First-principles data

compound & space group & system & theory & result \\
\hline
triclinic CaSi2O5 & - & Fe_Si center (site 5 of 5), site fraction 1/8 & HSE06 & lattice constant a 6.614 Å; lattice constant b 7.252 Å; lattice constant c 7.625 Å; mean distance from the doped site to its 4 nearest neighbours 1.773 Å; change in volume per atom 2.196 % \\
hexagonal GaP & - & Cl_P center, site fraction 1/18 & r²SCAN & lattice constant a 3.874 Å; lattice constant c 6.326 Å; mean distance from the doped site to its 4 nearest neighbours 2.653 Å; change in volume per atom 1.503 % \\
Ruddlesden-Popper Ba2SnO4 & I4/mmm & V substituting for Sn, 1 in 5 & HSE06 & lattice constant a 4.126 Å; lattice constant c 13.21 Å; mean distance from the doped site to its 6 nearest neighbours 1.965 Å; change in volume per atom -1.627 % \\
ordered MgS0.25Te0.75 & Pmn2_1 & Br_S center, site fraction 1/4 & r²SCAN & lattice constant a 8.949 Å; lattice constant b 7.722 Å; lattice constant c 7.261 Å; mean distance from the doped site to its 4 nearest neighbours 2.776 Å; change in volume per atom 2.385 % \\